DFT results

| Compound | Space group | Case | Method | Remark | Result | experimental value |
|---|---|---|---|---|---|---|
| YNbO4 | P2_1, No. 4 | - | SevenNet-l3i5 (machine-learned potential) | - | bulk elastic modulus 139 GPa | - |
| Ga4P3As | Cm, No. 8 | - | GFN1-xTB (tight binding) | - | atomic volume 22.8 Å^3/atom | - |
| IrCoSi2 | - | (001) film, approximately 9 Å thick, with Pt on the outermost Ir sites | MS2 | - | D(E) averaged from about 0.2 eV below to about 0.2 eV above EF 0.442 states/eV per atom | - |
| C40 CrSi2 | P6222 | (0001) surface, 4.2 Å film | BLYP | doubtful | vacuum work function 3.95 eV | CrSi2 (C40, P6222): work function 3.9 eV |
| MnCo2Ni (110) surface | Pmm2, No. 25 | film 8.2 angstroms in thickness | MEAM (force field) | - | surface energy σ 1.65 J m⁻² | - |
| SnGeS2 | P21/m | sheet, 1 layer | rev-vdW-DF2 | - | E_vac − E_VBM 5.01 eV | - |
| KBe2BO3F2 | R32, No. 155 | neutral Be vacancy defect, 36-atom host supercell, chemical potentials taken from the elemental phases | SevenNet-0 (machine-learned potential) | - | energy of formation 8.57 eV | - |
| tetragonal WSi2 (001) surface | I4/mmm, No. 139 | film 11.7 angstroms in thickness | revPBE | - | calculated band gap 0.00 eV | WSi2 (hexagonal, P6222): band gap 0.4 eV (film, thermal gap from intrinsic region above 800 K, metastable phase, sheet resistivity vs temperature) |
| Ni2AlAs | Pmc2_1, No. 26 | - | MACE-MPA-0 (machine-learned potential) | - | minimum optical phonon frequency ω_min at the Γ point (imaginary modes negative) 105.1 cm-1 | - |
| cubic Laves phase SrPd2 | Fd-3m, No. 227 | neutral interstitial N, 24-atom supercell | GGA-PBE | - | maximum host-atom displacement 0.314 Å | - |
| YInSc4AlN7 | Imm2, No. 44 | - | SCAN | doubtful: it includes the strain energy of another functional's geometry | heat of formation -1.64 eV/atom | - |
| fluorite-type NiSi2 | - | neutral interstitial N, supercell size: 24 atoms, chemical potential limit: Si-rich | MACE-MPA-0 (machine-learned potential) | - | energy of formation 0.83 eV | - |
| MoP2 | P63/mmc | Ta substituting for Mo, 1 in 8 | GGA-PBEsol | doubtful: it includes the strain energy of another functional's geometry | energy of substitution 0.05 eV | - |
| ScInO3 | R3c, No. 161 | - | GGA-PBE | - | unit-cell edge length a 5.467 Å; unit-cell edge length c 14.64 Å; crystal density 5.464 g/cm^3; avg. NN distance rNN 2.095 Å; average distance from In to its 6 nearest neighbors 2.226 Å | - |
| Sb4AsTe4Br | Cm, No. 8 | sheet, 1-layer-thick film | vdW-DF-cx | doubtful: it includes the strain energy of another functional's geometry | heat of formation -0.08 eV/atom | - |
| NbMoS4 | Cm, No. 8 | - | optB88-vdW | doubtful: it includes the strain energy of another functional's geometry | heat of formation -1.12 eV/atom | - |